Calculated properties

formula & symmetry & system & method & remark & result \\
\hline
monoclinic TaVSi$_6$C$_8$ & Pm, no. 6 & -3% uniaxial strain along [100] & r2SCAN meta-GGA & - & total magnetic moment per atom 0.07 μB/atom \\
rhombohedral Mg$_2$NiGa$_3$ & R-3m, no. 166 & - & HSE06 hybrid DFT & - & electronic DOS in a window of about ±0.4 eV centered on the Fermi energy 0.280 states/eV per atom \\
monoclinic VSi$_2$C$_3$ & Cm, no. 8 & - & r2SCAN meta-GGA & - & electronic DOS in a window of about ±0.4 eV centered on the Fermi energy 0.297 states/eV per atom; spin polarization around the Fermi energy 83.97 %; highest spin magnetic moment among all atomic sites 1.058 μ_B; ΔE relative to the Cmc21 ordered structure (44% unlike pairs) 13.80 meV per atom \\
tetragonal NpRh$_2$Ge$_2$ & I4/mmm, no. 139 & +3% uniaxial strain along [001] & BEEF-vdW & doubtful: the cell isn't fully relaxed & total magnetic moment per atom 0.90 μB/atom \\
ordered Rb$_{0.5}$Li$_{1.5}$S & C2/m & +2.25% biaxial strain parallel to (100) & HSE06 hybrid DFT & - & V/N 21.3 Å³ per atom \\
orthorhombic osmium tetrachloride & Cmmm, no. 65 & +1% biaxial strain in the (001) plane & r²SCAN+D3(BJ) & - & total magnetic moment per atom 0.00 μB/atom \\
Mo$_2$GaC MAX phase & P6$_3$/mmc, no. 194 & +1.5% uniaxial strain along [11-20] & TM & - & V/N 13.2 Å³ per atom \\
rhombohedral Sc$_2$Y$_2$GaAs$_5$ & R-3m, no. 166 & - & HSE06 hybrid DFT & doubtful: it includes the strain energy of another functional's geometry & formation enthalpy -1.27 eV atom⁻¹ \\
monoclinic Sr$_2$PdAg & P2$_1$/m, no. 11 & - & MACE-MPA-0 (machine-learned potential) & - & formation enthalpy -0.48 eV atom⁻¹ \\
tetragonal chromium arsenide & I4$_1$md, no. 109 & - & PBEsol+DMFT & - & largest paramagnetic-state d-shell local moment at long times 2.941 μ_B; maximum instantaneous local moment of a d shell 3.324 μ_B \\
TiTaRuCo3 & R3m & - & mBEEF & - & computed E$_g$ 0.00 eV \\
CsScTe2 & P63/mmc & - & DFT (PBEsol) & doubtful & static ε$_r$ 16.2 \\